Simulation summary

## corundum-type indium sulfide
r2SCAN+rVV10 results
magnetization M: 0.0 μB/atom

## Ti7Sn16OsO48 in Cmmm
HSE06 hybrid DFT results
remark: the magnetic order is undecided
magnetization M: 0.0 μB/atom